DFT results

According to r2SCAN, Y4Pt2Ga5 (P2/m) has an interband ε2 at 0.5 eV of 96, an interband ε2 at 0.75 eV of 58, an interband ε2 at 1 eV of 37, an interband ε2 at 1.25 eV of 30, an interband ε2 at 1.5 eV of 23 and an interband ε2 at 2 eV of 15. According to r2SCAN, Pd4Cu2Au5 (C2/m) has an interband ε2 at 3 eV of 11 and an interband ε2 at 5 eV of 5.3. At the r2SCAN level, Sc2PdIn8 (P4/mmm) shows an interband ε2 at 0.5 eV of 54, an interband ε2 at 0.75 eV of 51, an interband ε2 at 1 eV of 45, an interband ε2 at 1.25 eV of 38, an interband ε2 at 1.5 eV of 34 and an interband ε2 at 2 eV of 28. According to r2SCAN, TiCoAl (Pnma) has an interband ε2 at 3 eV of 16 and an interband ε2 at 5 eV of 7.2. According to r2SCAN, BaSr3Au4 (Im-3m) has an interband ε2 at 3 eV of 5.0 and an interband ε2 at 5 eV of 5.5. According to r2SCAN, MgAgAl4 (C2/m) has an interband ε2 at 0.5 eV of 136, an interband ε2 at 0.75 eV of 66, an interband ε2 at 1 eV of 40, an interband ε2 at 1.25 eV of 31, an interband ε2 at 1.5 eV of 32 and an interband ε2 at 2 eV of 29. At the r2SCAN level, LaIrPt (P-6m2) shows an interband ε2 at 0.5 eV of 13, an interband ε2 at 0.75 eV of 14, an interband ε2 at 1 eV of 16, an interband ε2 at 1.25 eV of 25, an interband ε2 at 1.5 eV of 39 and an interband ε2 at 2 eV of 34. At the r2SCAN level, Sr5Al5Sb (P-6m2) shows an interband ε2 at 3 eV of 14 and an interband ε2 at 5 eV of 4.9. According to r2SCAN, Ni6IrPd (P4/mmm) has an interband ε2 at 0.5 eV of 108, an interband ε2 at 0.75 eV of 58, an interband ε2 at 1 eV of 44, an interband ε2 at 1.25 eV of 39, an interband ε2 at 1.5 eV of 32 and an interband ε2 at 2 eV of 26. At the r2SCAN level, LaY2Si6 (P6/mmm) shows an interband ε2 at 3 eV of 8.5 and an interband ε2 at 5 eV of 9.3. According to r2SCAN, Sc3Ni2Ag3 (P-62m) has an interband ε2 at 0.5 eV of 77, an interband ε2 at 0.75 eV of 44, an interband ε2 at 1 eV of 35, an interband ε2 at 1.25 eV of 24, an interband ε2 at 1.5 eV of 19 and an interband ε2 at 2 eV of 14. At the r2SCAN level, Ca8Mg2Pt (C2/m) shows an interband ε2 at 0.5 eV of 85, an interband ε2 at 0.75 eV of 40, an interband ε2 at 1 eV of 23, an interband ε2 at 1.25 eV of 14, an interband ε2 at 1.5 eV of 8.7 and an interband ε2 at 2 eV of 5.5. According to r2SCAN, BaMg8Ag4 (I4/mmm) has an interband ε2 at 0.5 eV of 150, an interband ε2 at 0.75 eV of 68, an interband ε2 at 1 eV of 31, an interband ε2 at 1.25 eV of 18, an interband ε2 at 1.5 eV of 15 and an interband ε2 at 2 eV of 9.3. According to r2SCAN, LaYNi4In2 (Pmm2) has an interband ε2 at 3 eV of 12 and an interband ε2 at 5 eV of 6.6. At the r2SCAN+rVV10 level, Ba3Cd2Sb4 (C2/m) shows an interband ε2 at 3 eV of 16 and an interband ε2 at 5 eV of 6.5. According to r2SCAN, Pt6InSb (P4/mmm) has an interband ε2 at 0.5 eV of 15, an interband ε2 at 0.75 eV of 22, an interband ε2 at 1 eV of 22, an interband ε2 at 1.25 eV of 24, an interband ε2 at 1.5 eV of 35 and an interband ε2 at 2 eV of 38.